{"compound": "Nb2Ti3C5", "space_group": "C2/m", "method": "r²SCAN+SOC", "density of states within about 0.2 eV of the Fermi level [states/eV per atom]": 0.271}
{"compound": "CaMnSb2", "space_group": "P4/nmm", "system": "(1 0 0) surface plane, 6.4 Å thin film", "method": "HISS", "remark": "not the ground state", "density of states within about 0.2 eV of the Fermi level [states/eV per atom]": 0.428, "spin polarisation near the Fermi level [%]": 31.12, "largest spin moment on one atom [μB]": 3.862}